| Crystal | Space group | Case | Functional | Bulk modulus [GPa] | measured |
|---|---|---|---|---|---|
| Pt2CuAl | P3m1 | - | EAM (force field) | 161 | - |
| HfNiGe | F-43m | - | PBEsol | 160 | - |
| Ca4SO3 | Pm-3m | - | PBE | 83 | - |
| vacancy-ordered double perovskite rubidium hexachlorostannate(IV) | - | - | PBEsol | 13 | - |
| C (carbon) | Fd-3m | at 3 gigapascals | PBEsol | 462 | C (cubic, Fd-3m) at ambient pressure: bulk modulus 442 GPa (298 K) |
| Al3Ag | P4/mmm | - | r2SCAN | 98 | - |
| ilmenite-type magnesium metagermanate | - | at 8 gigapascals | PBEsol | 214 | MgGeO3 (ilmenite structure, R-3): bulk modulus 187 GPa (isothermal, pressure derivative assumed 4, static compression) |
| ordered PbTe0.25Se0.75 | Pm-3m | - | PBEsol | 51 | - |